DFT results

Task: estimate the r2SCAN meta-GGA result for La12Ag5In [Immm].
Answer: resistivity times mean free path along worst axis 35.4 ×10⁻¹⁶ Ω m² and spin polarisation of current 0.0 %

Q: What does r2SCAN meta-GGA give for Ti3WAl [C2/m]?
A: The log moment slope with log volume is 3.67 and the hydrostatic bulk modulus is 138 GPa.

Task: estimate the r2SCAN meta-GGA result for CrPt5As [P4/mmm].
Answer: net magnetic moment 0.49 μB/atom

Task: estimate the r2SCAN+rVV10 result for VPS4 [P-1].
Answer: electrons per atom (filled shells, V 3d) 3.6, band centre from the valence band top (filled shells, V 3d) -1.57 eV, electrons per atom (filled shells, P 3p) 2.8, electrons per atom (filled shells, S 3p) 4.5 and band centre from the valence band top (filled shells, S 3p) -3.27 eV

Q: What does r2SCAN meta-GGA give for SrRuPF [P4/nmm]?
A: The states at the Fermi level per eV per atom of its element (Sr 4d) is 0.11, the states at the Fermi level per eV per atom of its element (Ru 4d) is 0.54, the states at the Fermi level per eV per atom of its element (P 3p) is 0.20 and the states at the Fermi level per eV per atom of its element (F 2p) is 0.007.

Q: What does r2SCAN meta-GGA give for CeCo2As2 [I4/mmm]?
A: The colour CIELAB (L*) is 76, the colour CIELAB (a*) is -2, the colour CIELAB (b*) is 7 and the colour CIELAB (C*) is 8.

Q: What does r2SCAN meta-GGA give for ScMgZn4 [F-43m] (remark: metallic, and in good metals electrons carry most of the heat)?
A: The bulk over shear modulus is 1.75, the longitudinal sound speed is 5.11 km/s, the transverse sound speed is 2.91 km/s, the mean sound speed is 3.23 km/s, the Debye temperature is 379 K and the minimum lattice thermal conductivity is 0.94 W/(m K).

Q: What does r2SCAN+U+rVV10 give for Mn2GeI6 [P-31m]?
A: The sizes of spin moments (with spin-orbit coupling, Mn) is 4.62 μB.

Q: What does r2SCAN meta-GGA give for ScHfNi2 [Amm2]?
A: The mean Bader basin volume (Sc) is 10.9 Å³, the mean Bader basin volume (Hf) is 15.4 Å³ and the mean Bader basin volume (Ni) is 19.0 Å³.

Q: What does r2SCAN meta-GGA give for Ca2PdPtGe4 [Amm2]?
A: The volume is 19.3 Å³/atom.

Task: estimate the r2SCAN meta-GGA result for YTi3Bi4 [Fmmm].
Answer: states at Fermi level with spin-orbit coupling 0.42 per eV per atom

Task: estimate the r2SCAN meta-GGA result for NiAs [P-6m2].
Answer: electrons per atom (filled shells, Ni 3d) 8.8, band centre from the Fermi level (filled shells, Ni 3d) -2.38 eV, electrons per atom (filled shells, As 4s) 1.7, band centre from the Fermi level (filled shells, As 4s) -11.83 eV, electrons per atom (filled shells, As 4p) 3.6 and band centre from the Fermi level (filled shells, As 4p) -4.55 eV

Task: estimate the r2SCAN meta-GGA result for CaAgF5 [P-1].
Answer: nearest neighbours (Ag–F) 1.92 Å and nearest neighbours (Ca–F) 2.16 Å

Task: estimate the r2SCAN meta-GGA result for La2PdSn6 [Amm2].
Answer: interband ε2 (3 eV) 16 and interband ε2 (5 eV) 7.6

Q: What does r2SCAN meta-GGA give for Ca7Sn3N2 [Cmmm]?
A: The electrons per atom (filled shells, Sn 5s) is 1.7, the band centre from the Fermi level (filled shells, Sn 5s) is -7.24 eV, the electrons per atom (filled shells, Sn 5p) is 3.9, the band centre from the Fermi level (filled shells, Sn 5p) is -1.89 eV, the electrons per atom (filled shells, N 2p) is 4.9 and the band centre from the Fermi level (filled shells, N 2p) is -2.18 eV.

Task: estimate the r2SCAN+rVV10 result for Tl4Bi3InS8 [R-3m].
Answer: mean Bader basin volume (Tl) 29.3 Å³, mean Bader basin volume (Bi) 21.9 Å³, mean Bader basin volume (In) 15.9 Å³ and mean Bader basin volume (S) 27.3 Å³

Q: What does r2SCAN meta-GGA give for LaRh2IrB [P4/mmm]?
A: The mean interband ε2 from 800 to 2500 nm is 15.

Task: estimate the r2SCAN meta-GGA result for ErNi4P2 [P4_2/mnm].
Answer: elastic constant (C11) 267 GPa, elastic constant (C12) 135 GPa, elastic constant (C13) 147 GPa, elastic constant (C33) 297 GPa, elastic constant (C44) 102 GPa and elastic constant (C66) 94.6 GPa

Q: What does r2SCAN+rVV10 give for Cm2SiAt2 [P-3m1]?
A: The mean Bader charge (Cm) is 1.48 e, the mean Bader charge (Si) is -1.78 e and the mean Bader charge (At) is -0.60 e.

Q: What does r2SCAN shifted to the HSE06 gap give for RbCdAsO4 [R-3]?
A: The onset of direct absorption at 1 per μm is 5.01 eV, the calculated onset above band gap is 0.90 eV, the onset of direct absorption at 10 per μm is 5.29 eV, the direct absorption at 589 nm is 0.00 per μm and the efficiency of an ideal solar cell 0.5 μm thick by direct absorption is 0.0 %.

Task: estimate the r2SCAN meta-GGA result for CoZn [Pmma].
Answer: field gradient Vzz (Co) -3.97 ×10²¹ V/m², field gradient's asymmetry (Co) 0.91, quadrupole coupling size (Co) 40.3 MHz, highest NQR line (Co) 7.87 MHz, field gradient Vzz (Zn) -2.13 ×10²¹ V/m² and field gradient's asymmetry (Zn) 0.90

Q: What does r2SCAN meta-GGA give for TaNb4Zn [P4/mmm]?
A: The unscreened plasma energy of free electrons is 5.45 eV, the least unscreened plasma energy over polarisations is 4.17 eV, the lowest plasmon is 20.03 eV, the plasmonic quality −ε1/ε2 at 633 nm is 0.25, the sunlight absorbed by an opaque piece is 34 % and the daylight through a 10 nm film is 19 %.

Q: What does r2SCAN+rVV10 give for Rb2CrSe3 [Cmcm]?
A: The formation energy is -1.03 eV/atom.

Task: estimate the r2SCAN meta-GGA result for LiEuMo2O8 [P2/c].
Answer: site moments (Eu) 5.92 μB